| compound | system | method | remark | result |
|---|---|---|---|---|
| SiO2 (amorphous, dried, strained exposed Si, 1.4 free OH/nm²) | reaction O-H* + SiMe3(NMe2) → O-SiMe3* + HNMe2 (SiMe3(NMe2) = (dimethylamino)trimethylsilane), 1.45 nm² periodic slab, gas held at 10 Pa | transition-state theory on optB88-vdW//r2SCAN+rVV10 | r2SCAN+rVV10 missed its lab check on sticking probabilities; one patch of a glass that a learned potential made; the slab has a lower form; with estimated vibrations | log10(net TOF / s⁻¹) at 150 °C, without competing reactions -0.4; log10(net TOF / s⁻¹) at 250 °C, without competing reactions 2.5; log10(net TOF / s⁻¹) at 350 °C, without competing reactions 3.3; log10(net TOF / s⁻¹) at 450 °C, without competing reactions 2.8 |
| β-Si3N4(0001) with 6.0 OH and 6.0 NH per nm² | reaction N-H* + Hf(NMe2)4 → N-Hf(NMe2)3* + HNMe2 (Hf(NMe2)4 = tetrakis(dimethylamido)hafnium) at a full inhibitor layer of bis(dimethylamino)dimethylsilane (bound by SiMe2(NMe2)2 + H* → SiC4H12N* + C2H7N; 2.0 per nm²), less one molecule per cell,, 1.50 nm² cell, gas at 10 Pa | transition-state theory on ωB97M-V//r2SCAN+rVV10 | not checked against measurements; an unconfirmed saddle; other bonds change too; the slab has a lower form; with estimated vibrations | log10(net TOF / s⁻¹) at 150 °C, without competing reactions -11.4; log10(net TOF / s⁻¹) at 250 °C, without competing reactions -9.7; log10(net TOF / s⁻¹) at 350 °C, without competing reactions -8.6 |